Calculated properties

Task: estimate the LAK result for HfZrSeTe3 (Cm).
Answer: average DOS within approximately ±0.4 eV of the Fermi level 0.163 states/eV per atom

Task: estimate the vdW-DF-cx result for LaPtAs (Cmcm).
Answer: average DOS within approximately ±0.4 eV of the Fermi level 0.386 states/eV per atom